Computed values

With DFT (LDA), we obtain for GeSiO4 (Fmmm) an electron band mass of 0.54 m_0.

With GLLB-SC, we obtain for Ca2AsF (P-3m1, no. 164) an electron band mass of 0.34 m_0.

Calculations on Mo2S3Se (P-3m1) with PBE+D3(BJ) yield an electron band mass of 0.68 m_0.

Calculations on B5P3As2 (R3m, no. 160) with DFT-PBEsol yield an electron band mass of 0.30 m_0.